Computed values

According to MACE-MPA-0 (machine-learned potential), Na6CdSn2 (space group No. 12) has an atomic volume of 29.6 Å3/atom.

According to r2SCAN, Rb2Li2ZrTe4 (space group C222) has a calculated direct band gap of 1.943 eV.

At the SevenNet-l3i5 (machine-learned potential) level, W3GeSi5 (space group I4mm) shows a B0 of 216 GPa.

At the r2SCAN level, Ru2GeSi (space group No. 4) (+1.2% isotropic strain within the (010) plane) shows an a of 4.834 Å, a cell parameter along the b axis of 4.726 Å, a c lattice constant of 4.852 Å, a density of 9.077 g/cm^3, an average nearest-neighbor distance of 2.414 Å and a shortest Ru–neighbor distance in the first coordination shell of 2.400 Å.

At the optB86b-vdW level, PbMgS2 (space group No. 156) shows an atomic volume of 28.0 Å3/atom.

At the PBEsol level, NiIr2Cu3 (space group No. 47) shows an enthalpy of formation of 0.11 eV atom⁻¹.

At the r2SCAN+D3(BJ) level, C10H4Cl5NO2S (space group No. 2) (uniaxially strained by -3% along [001], zero transverse strain) (remark: doubtful) shows a hole effective mass mh* harmonically averaged over directions of 3.504 mₑ.

According to LDA (VWN), ZrZnPbAl (space group No. 47) (-2.4% (001) biaxial strain, out-of-plane dimension fixed) has a density of states within about 0.2 eV of the Fermi energy of 0.431 states/eV per atom.

At the PBEsol level, LaMoN2 (space group R-3m) (on the lattice of InMoN2) shows a density of states within about 0.2 eV of the Fermi energy of 0.528 states/eV per atom and a mean Fermi velocity ⟨vF⟩ of 4.972 10⁵ m/s.

According to vdW-DF-C09, PdGeS2Te (space group No. 12) has a calculated direct band gap of 0.832 eV.

At the MS-B86bl level, Rb2CdPbTe4 (space group No. 132) (remark: doubtful: it includes the strain energy of another functional's geometry) shows an enthalpy of formation of -0.54 eV atom⁻¹.

According to PET-OMAD-S (machine-learned potential), Sn2Cd3Se2Te3 (space group No. 12) has an enthalpy of formation of -0.35 eV atom⁻¹.